| Compound | Case | Theory | Remark | net growth per cycle (GPC) of Ru at 400 °C [atoms/nm²] |
|---|---|---|---|---|
| thermal ALD of ruthenium on Ru(0001) with [RuCl₂(CO)₃]2 as the precursor and CH₃CH(CH₃)OH as the co-reactant | doses: 10 Pa for 2 s then 100 Pa for 10 s, with 5 s purges | a mean-field microkinetic model on RPBE//rev-vdW-DF2 (worse than guessing on published processes) | this model missed its lab check; the model has no sink for the precursor's carbon, so any that stays limits growth; unlimited, CVD-like growth from an endless supply of gas | 1.9 |